CrIrNi (P21/m); r2SCAN; mean density of states in a window of roughly ±0.4 eV centred on EF 0.826 states/eV per atom
ZrNbC (P3m1), 1 + 1 superlattice; HSEsol; mean density of states in a window of roughly ±0.4 eV centred on EF 0.648 states/eV per atom
WPt2Co (Ama2); HISS; mean density of states in a window of roughly ±0.4 eV centred on EF 0.413 states/eV per atom; spin polarisation in the vicinity of the Fermi level 9.07 %; largest atomic spin magnetic moment 2.280 μB
Ba2Co3Rh3Pb4 (P6/mmm), 1 + 1 superlattice; PBEsol (remark: doubtful); mean density of states in a window of roughly ±0.4 eV centred on EF 0.906 states/eV per atom; spin polarisation in the vicinity of the Fermi level -37.28 %; largest atomic spin magnetic moment 0.499 μB
ZrNi2Si2 (I4/mmm); HSE06; mean density of states in a window of roughly ±0.4 eV centred on EF 0.383 states/eV per atom
FeRhPt (I4mm); r2SCAN (remark: not the ground state); mean density of states in a window of roughly ±0.4 eV centred on EF 0.798 states/eV per atom; spin polarisation in the vicinity of the Fermi level -10.20 %; largest atomic spin magnetic moment 3.336 μB
Mn3Fe3Co2 (Pmm2), periodic 1/1 multilayer; r2SCAN (remark: doubtful: the average over energy may be far from the value at the Fermi level itself, and can even change the other way); mean density of states in a window of roughly ±0.4 eV centred on EF 1.057 states/eV per atom
Hf2Ir3Ni3 (Pmmm); optPBE-vdW; mean density of states in a window of roughly ±0.4 eV centred on EF 0.791 states/eV per atom
Ni5CuSb2 (R-3m); BLYP; mean density of states in a window of roughly ±0.4 eV centred on EF 0.590 states/eV per atom
D022 TiAl3 (I4/mmm); r2SCAN; mean density of states in a window of roughly ±0.4 eV centred on EF 0.426 states/eV per atom
PdPtSe4 (Pca21), periodic 2/2 multilayer; r2SCAN; mean density of states in a window of roughly ±0.4 eV centred on EF 0.611 states/eV per atom
LaCuHgAu (C2/m), periodic 2/2 multilayer; vdW-DF-C09; mean density of states in a window of roughly ±0.4 eV centred on EF 0.582 states/eV per atom
AgO (C2/m); rev-vdW-DF2; mean density of states in a window of roughly ±0.4 eV centred on EF 0.436 states/eV per atom
AgAu (P4/nmm), periodic 2/2 multilayer; PBEsol; mean density of states in a window of roughly ±0.4 eV centred on EF 0.276 states/eV per atom
Ti2W2S5Se3 (Cm); GFN1-xTB (tight binding); mean density of states in a window of roughly ±0.4 eV centred on EF 0.678 states/eV per atom
Mo2IrPt5 (Amm2); TASK; mean density of states in a window of roughly ±0.4 eV centred on EF 0.793 states/eV per atom
LaCuAuGaGe (Imm2), periodic 3/3 multilayer; HSE06; mean density of states in a window of roughly ±0.4 eV centred on EF 0.337 states/eV per atom
InSn (P4/mmm), periodic 3/3 multilayer; r2SCAN; mean density of states in a window of roughly ±0.4 eV centred on EF 0.466 states/eV per atom
AlGaTe2 (P4/mmm), periodic 3/3 multilayer; PBEsol; mean density of states in a window of roughly ±0.4 eV centred on EF 0.418 states/eV per atom
YGaSiGe (P4/mmm), periodic 2/2 multilayer; TM; mean density of states in a window of roughly ±0.4 eV centred on EF 0.416 states/eV per atom
Al2SbAs (P-6m2), periodic 3/3 multilayer; r2SCAN; mean density of states in a window of roughly ±0.4 eV centred on EF 0.294 states/eV per atom
CdTi2C (R-3m); LDA; mean density of states in a window of roughly ±0.4 eV centred on EF 0.559 states/eV per atom
ScNi4Zn (F-43m); mBEEF; mean density of states in a window of roughly ±0.4 eV centred on EF 0.661 states/eV per atom
HfZrNi2Au2Si4 (P-4m2), periodic 1/1 multilayer; r2SCAN; mean density of states in a window of roughly ±0.4 eV centred on EF 0.347 states/eV per atom